Computed values

- Sr2ZrHfO6 (space group No. 87): DFT (PBE) (remark: doubtful: it includes the strain energy of another functional's geometry) energy relative to the Amm2 structure -32.75 meV/atom
- Pb3Zr2TiO9 (space group Amm2): r²SCAN0 (remark: doubtful: the step to a band edge, which was taken from another method's bands, may not hold here) computed band gap 4.90 eV
- SnGe7Si4 (space group Cm), -1.5% biaxial strain in the (010) plane: PET-OMat-S (machine-learned potential) energy relative to the unstrained cell 4.992 meV/atom, mean in-plane stress, positive in tension -2.267 GPa
- Cu2MgSiO4 (space group No. 164), pressurized to 6 GPa: r²SCAN+D4 (remark: doubtful) density of states within about 0.2 eV of the Fermi level 0.273 states/eV per atom
- InAlN2 (space group P3m1), +1.5% biaxial strain in the (0001) plane: r²SCAN+D3(BJ) hole mass (harmonic mean over directions) 0.497 m_e, energy relative to the unstrained cell 5.842 meV/atom, mean in-plane stress, positive in tension 4.766 GPa
- titanium monosilicide (space group No. 65), pressurized to 7.5 GPa: DFT-LDA (remark: without LO-TO splitting) highest zone-center phonon 398 cm⁻¹
- RhCoAl2 (space group Fm-3m): DFT (PBEsol) formation energy -0.81 eV per atom
- In2AlPAs2 (space group No. 8), pressurized to 2 GPa: DFT (PBEsol) hole mass (harmonic mean over directions) 0.110 m_e
- RbPb2PBr2 (space group P-6m2): PET-MAD-S 1.6 (machine-learned potential) formation energy -0.97 eV per atom
- MoWS4 (space group No. 187), +2% (0001) biaxial strain, out-of-plane dimension fixed: GFN1-xTB (tight binding) (remark: doubtful: it relaxed to a cell whose proportions differ from the given one's by over 8%; without LO-TO splitting) highest zone-center phonon 430 cm⁻¹
- WTiMoS6, 2D sheet, uniaxial ΔL/L0 = -1% along the in-plane direction orthogonal to a shortest lattice vector: DFT (PBE) energy relative to the unstrained cell 1.124 meV/atom, uniaxial stress, positive in tension -1.124 N/m
- InBCO, 2D sheet: HSE06 hybrid DFT computed smallest direct gap 2.014 eV